Computed values

formula & symmetry & functional & incompressibility [GPa] \\
\hline
CdGeTeO6 & P312 & MACE-MPA-0 (machine-learned potential) & 116 \\